crystal	case	method	distance from Ti to its nearest bonded F neighbour [angstrom]	d_max(Ti–F) [angstrom]	bond length between adsorbate Ti and surface N [angstrom]	z − z(top heavy atom of the adsorbate-free surface) [angstrom]
β-Si3N4(0001) (6.0 NH2/nm², 6.0 NH/nm²)	Ti atom (bonded to 4 F, and to N of the surface) of intact adsorbed TiF4, coverage 0.67 per nm²	r2SCAN+rVV10	1.76	1.83	2.13	1.8